Simulation summary

With DFT-r2SCAN, we obtain for a neutral V_B center in neptunium diboride in P6/mmm (24-atom host supercell, B-rich regime) an E_f of 2.52 eV.
Calculations on a neutral Bi-on-Ni antisite in NiBiSe in P213 (24-atom cell, from the pure elements) with DFT (LDA) (remark: doubtful: it includes the strain energy of another functional's geometry) yield an E_f of 1.40 eV.
Calculations on a neutral V_Te center (next to 1 Hf and 2 Nb) in a sheet of Hf2NbTe6 (relative to the pure elements, supercell of 27 atoms) with optB88-vdW (remark: doubtful: it includes the strain energy of another functional's geometry) yield an E_f of 1.96 eV.
With DFT-r2SCAN, we obtain for a neutral V_Zn center (site 2 of 2) in GeP4SiZn2 in I-4 (relative to the pure elements, supercell of 40 atoms) an E_f of 3.55 eV.
With DFT-r2SCAN, we obtain for a neutral Pd vacancy (site 2 of 5) in MgSc3Pd12 in P4/mmm (32-atom cell, from the pure elements) an E_f of 1.52 eV.
With MS-B86bl, we obtain for a neutral V_Ag center (site 3 of 4) in Ag5Al7 in Pm (24-atom host supercell, Al-rich regime) (remark: doubtful: it includes the strain energy of another functional's geometry) an E_f of 0.56 eV.
With DFT-HSE06, we obtain for a neutral P_Pd center in BaCu5P2Pd in P4/mmm (relative to the pure elements, supercell of 36 atoms) (remark: doubtful: it includes the strain energy of another functional's geometry) an E_f of 0.03 eV.
Calculations on a neutral V_Sb center in ordered InAs0.5Sb0.5 in Pmc2_1 (relative to the pure elements, supercell of 32 atoms) with DFT-r2SCAN (remark: doubtful) yield an E_f of 2.43 eV.
With DFT-r2SCAN, we obtain for a neutral V_Sn center in MnSnSr in P4/nmm (relative to the pure elements, supercell of 24 atoms) an E_f of 3.12 eV.
With PET-OMat-S (machine-learned potential), we obtain for a neutral Mo_Se center (next to 2 Mo and 1 Nb) in MoNbS2Se2 in P-1 (relative to the pure elements, supercell of 24 atoms) (remark: doubtful: it includes the strain energy of another functional's geometry) an E_f of 3.92 eV.
Calculations on a neutral V_Zn center (site 3 of 7) in MgS5Se3Zn7 in P3m1 (relative to the pure elements, supercell of 48 atoms) with DFT (LDA) (remark: doubtful: it includes the strain energy of another functional's geometry) yield an E_f of 4.13 eV.
With PET-MAD-S 1.6 (machine-learned potential), we obtain for a neutral V_Se center (site 4 of 4) in MgPbSe6Sn4 in P2/m (relative to the pure elements, supercell of 24 atoms) an E_f of 2.08 eV.
With DFT-PBEsol, we obtain for a neutral Ir_Ag center in AgIr3Sc4 in R-3m (relative to the pure elements, supercell of 32 atoms) an E_f of -1.14 eV.
Calculations on a neutral V_Al center in Al3O7P in R3m (relative to the pure elements, supercell of 33 atoms) with DFT-HSE06 yield an E_f of 13.36 eV.
Calculations on a neutral V_Al center (site 2 of 3) in Al3CoNi3Pt in Pm (relative to the pure elements, supercell of 24 atoms) with DFT-r2SCAN yield an E_f of 3.18 eV.
Calculations on a neutral V_Si center in Sc4Si3 in I-43d (28-atom host supercell, Si-rich regime) with DFT-HSE06 (remark: doubtful: it includes the strain energy of another functional's geometry) yield an E_f of 2.81 eV.
With DFT-HSE06, we obtain for a neutral Cu vacancy in MgCu2In in P63/mmc (32-atom cell, from the pure elements) (remark: doubtful: it includes the strain energy of another functional's geometry) an E_f of 0.65 eV.
With DFT-PBEsol, we obtain for a neutral V_O center (site 4 of 4) in ordered Ge0.5Si0.5O2 in Pc (relative to the pure elements, supercell of 24 atoms) an E_f of 3.06 eV.
Calculations on a neutral Cu_Zr center in CuNiZr4 in P4/mcc (relative to the pure elements, supercell of 24 atoms) with MACE-MPA-0 (machine-learned potential) yield an E_f of 0.71 eV.
Calculations on a neutral V_Ag center (site 2 of 2) in AgH2O5S in P-1 (relative to the pure elements, supercell of 36 atoms) with DFT-r2SCAN yield an E_f of 2.02 eV.
With DFT-r2SCAN, we obtain for a neutral V_Sr center in Au4Pd2Sr in I4/mmm (relative to the pure elements, supercell of 28 atoms) an E_f of 3.89 eV.
With DFT-PBEsol, we obtain for a neutral V_Y center in CuIn5Y in P4/mmm (relative to the pure elements, supercell of 28 atoms) (remark: doubtful) an E_f of 2.17 eV.
Calculations on a neutral C interstitial in BaGe3 in I4/mmm (32-atom cell, from the pure elements) with SG4 (remark: doubtful: it includes the strain energy of another functional's geometry) yield an E_f of 2.34 eV.
With optB88-vdW, we obtain for a neutral Be_i center in BeHSbSr in P3m1 (relative to the pure elements, supercell of 72 atoms) (remark: doubtful: it includes the strain energy of another functional's geometry) an E_f of 3.50 eV.